Calculated properties

Within DSH, C4H8N3O4As (P1, no. 1) is found to have a calculated direct band gap of 6.626 eV.
Within r2SCAN, TaPt2Pd (Pmmn, no. 59) (ε_biax = +0.8% in the (001) plane) is found to have an atomic volume of 15.6 A^3/atom.
Within PBEsol, MnTeS2 (R-3m, no. 166) (ε_biax = +2% in the (0001) plane) is found to have a density of states N(E) averaged over approximately EF ± 0.2 eV of 0.778 states/eV per atom, an average electron speed at the Fermi level of 3.537 10⁵ m/s, a spin polarization near the Fermi level of -40.69 %, a largest on-site spin moment of 2.131 μB, an E_MAE (easy axis > 0) of -0.128 meV/atom and a volumetric magnetocrystalline anisotropy Kmc (positive for easy axis, negative for easy plane) of -1.046 MJ/m³.
Within r2SCAN, Mg2ZrAu2Ga2 (R-3m) is found to have an atomic volume of 18.7 A^3/atom.
Hf3PdCoNiAl3 (P-6, no. 174) was studied in LDA, where its calculated band gap equals 0.00 eV.
Within r2SCAN, Ba2LuBiO6 (P4/mmm, no. 123) (P4/mmm-type order, 67% pairs of dissimilar atoms) is found to have an energy relative to the ordered Fm-3m structure of 36.34 meV/atom.
BaCaNH (P63mc, no. 186) was studied in PBEsol, where its harmonic mean of the directional hole effective masses equals 1.788 mₑ.
Within TASK, Fe2Co3 (P3m1, no. 156) (uniaxial strain ∥ [0001]: -2%) is found to have a density of states N(E) averaged over approximately EF ± 0.2 eV of 0.998 states/eV per atom, a spin polarization near the Fermi level of -77.37 % and a largest on-site spin moment of 2.802 μB.
TiCrIrZn (F-43m) (-3% uniaxial strain along [001]) was studied in WC, where its density of states N(E) averaged over approximately EF ± 0.2 eV equals 0.275 states/eV per atom, its average electron speed at the Fermi level equals 2.166 10⁵ m/s, its spin polarization near the Fermi level equals -66.39 %, its largest on-site spin moment equals 2.611 μB, its E_MAE (easy axis > 0) equals -0.119 meV/atom and its volumetric magnetocrystalline anisotropy Kmc (positive for easy axis, negative for easy plane) equals -1.398 MJ/m³.
Within PBEsol, Ga8C4S2TeSe (Imm2) is found to have a crystallographic density Dx of 6.427 g cm⁻³, an avg. NN distance rNN of 2.269 Å, an a-axis lattice constant of 3.284 Å, a b-axis lattice constant of 24.20 Å, a lattice parameter c of 5.700 Å and an average first-shell bond length around the Ga site of 2.299 Å.
ZrTiV3Ni (R3m, no. 160) was studied in r2SCAN, where its E_form equals -0.12 eV per atom.
Within r2SCAN, ordered Ga0.5Al0.5As (P63mc, no. 186) (remark: doubtful) is found to have a density of states N(E) averaged over approximately EF ± 0.2 eV of 0.067 states/eV per atom.